Calculated properties

Task: estimate the DFT (PBEsol) result for CoPdNi2(100) (space group I-4m2) (5.4 Å thin film) (remark: doubtful).
Answer: DOS near EF (about ±0.2 eV) 1.439 states/eV per atom and near-EF spin polarization -81.86 %